DFT results

Compound, Symmetry, Functional, Result
WRh7, Fm-3m, r²SCAN, minimum Rh–Rh interatomic distance 2.70 Å; shortest W–Rh bond length 2.70 Å
monoclinic Na4PtSc3O8, No. 12, r2SCAN shifted to the HSE06 gap, zero-frequency electronic refractive index 2.00; optical permittivity ε_opt 4.02; optical constant n at 589 nm 2.10; long-wavelength Δn 0.197; 589 nm birefringence 0.299; threshold energy for direct absorption of 1 per micrometer 2.45 eV
tetragonal Mg30ZnFeO32, No. 123, r2SCAN+U, energy above the convex hull 5 meV/atom; mass density 3.79 g/cm^3
tetragonal Sc2Mg2Ag, No. 139, r²SCAN, formation energy per atom -0.12 eV/atom
Ca2Ag4InGa3, P-4m2, r²SCAN, electric field gradient V_zz at Ca 0.94 ×10²¹ V/m²; electric field gradient asymmetry η at the calcium nucleus 0.13; magnitude of the Ca quadrupole coupling constant 0.930 MHz; highest-frequency Ca NQR line 0.199 MHz; electric field gradient V_zz at In -6.70 ×10²¹ V/m²; electric field gradient asymmetry η at the indium nucleus 0.00
LiGa(NH2)4, P21, r2SCAN+rVV10, "B/G ratio 2.06; longitudinal wave speed c_L 3.67 km s⁻¹; sound velocity v_T (shear mode) 1.99 km s⁻¹; mean sound speed 2.22 km s⁻¹; Debye temperature (Θ_D) 325 K; κ_L,min 1.0 W/m-K"
YGaTe3, Ama2, r2SCAN+rVV10, "hole effective mass along the a axis 0.17 m_0; effective mass of holes in the c direction 0.88 m_0; m*_h,b 1.6 m_0"
tetragonal TaNb3Mn4, No. 123, r²SCAN, shortest Nb–Mn bond length 2.64 Å; shortest Ta–Mn bond length 2.64 Å
monoclinic Nb2MoSe6, No. 12, r2SCAN+rVV10, electronic density of states at the Fermi level N(E_F) 0.30 per eV per atom
HfP2S7, Fddd, r2SCAN+rVV10, electric field gradient V_zz at Hf 15.5 ×10²¹ V/m²; electric field gradient asymmetry η at the hafnium nucleus 0.84; magnitude of the Hf quadrupole coupling constant 1265 MHz; highest-frequency Hf NQR line 251 MHz; electric field gradient V_zz at P -3.03 ×10²¹ V/m²; electric field gradient asymmetry η at the phosphorus nucleus 0.85
tetragonal CuAgZnGa, No. 99, r²SCAN, unscreened plasma energy of the conduction electrons 8.45 eV; lowest plasmon frequency 13.03 eV; −Re(ε)/Im(ε) at a wavelength of 633 nm 0.90; solar absorptivity of the opaque material 21 %; luminous transmittance of a 10 nm thick film 17 %; hyperbolic bandwidth 0.00 eV
Pt2InGa, Pmmn, r²SCAN, mean atoms-in-molecules (AIM) basin volume for Pt 22.0 Å³; mean atoms-in-molecules (AIM) basin volume for In 17.3 Å³; mean atoms-in-molecules (AIM) basin volume for Ga 12.3 Å³
Ba3Mg2In9, Immm, r²SCAN, "ε″ (interband, 0.5 eV) 58; ε″ (interband, 0.75 eV) 33; ε″ (interband, 1 eV) 30; ε″ (interband, 1.25 eV) 28; ε″ (interband, 1.5 eV) 36; ε″ (interband, 2 eV) 27"
Zr6CoAl2, P-62m, r²SCAN, elastic constant C11 191 GPa; elastic constant C12 74.2 GPa; elastic constant C13 69.4 GPa; elastic constant C33 183 GPa; elastic constant C44 56.7 GPa
tetragonal ZrTiSe, No. 129, r²SCAN, volume per atom 19.9 Å3/atom
monoclinic LiCu2BP2O8(OH)2, No. 15, r2SCAN+U, net spin moment 0.11 Bohr magnetons per atom